DFT results

The (100) surface of orthorhombic LaScO3 [Pnma] was studied in the study of adsorption in HSE06+D4 (starting from r²SCAN's structures), where its energy of adsorption of OH from the D4-corrected HSE06 hybrid functional equals 0.96 eV.